Compound  System  Theory  Remark  Result
amorphous Si3N4 with 4.3 NH2 and 4.3 NH per nm²  etch step (*N)SiF3 + HF(g) → *NH + SiF4(g) (HF breaking the last Si-N back bond, with a neighbouring group of the surface as the proton's relay; once the site has reacted with 2 HF), at the Si that starts bonded to F at 1.58, F at 1.58, F at 1.58 and N at 1.67 Å, whose 1.67 Å bond breaks, 1.16 nm² cell  transition-state theory on RPBE//r2SCAN+rVV10  r2SCAN+rVV10 missed its lab check on barriers; a higher saddle may lie on the way; its edge-sharing tetrahedra may be unusually reactive; one patch of a glass that a learned potential made; one site of one small amorphous model; the surface is metastable, as it has a lower form  log base 10 of the number of barrier crossings per second per open site from the gas at 250 °C and 1 Torr -16.0; log base 10 of the number of barrier crossings per second per open site from the gas at 600 °C and 1 Torr -8.5; common logarithm of the rate constant in s⁻¹ at 25 °C for barrier crossing from an intermediate -26.8; common logarithm of the rate constant in s⁻¹ at 250 °C for barrier crossing from an intermediate -9.6; common logarithm of the rate constant in s⁻¹ at 600 °C for barrier crossing from an intermediate -0.5
non-crystalline InGaZnO4 bearing 6.9 surface OH groups per nm²  reaction O-H* + SiH2Cl2 → O-SiH2Cl* + HCl (first ligand exchange), 1.16 nm² supercell  transition-state theory on HSE06-D3(BJ)//r2SCAN+rVV10  r2SCAN+rVV10 missed its lab check on barriers; a higher saddle may lie on the way; one patch of a glass that a learned potential made  decadic logarithm of the rate of passage over the barrier (s⁻¹ per empty site) starting from gas at 1 Torr and 300 °C 4.2; decadic logarithm of the rate of passage over the barrier (s⁻¹ per empty site) starting from gas at 1 Torr and 400 °C 3.8; base-10 logarithm of the forward reaction rate constant (s⁻¹) from the adsorbed complex at 100 °C 4.2; base-10 logarithm of the forward reaction rate constant (s⁻¹) from the adsorbed complex at 200 °C 6.2; base-10 logarithm of the forward reaction rate constant (s⁻¹) from the adsorbed complex at 300 °C 7.4; base-10 logarithm of the forward reaction rate constant (s⁻¹) from the adsorbed complex at 400 °C 8.3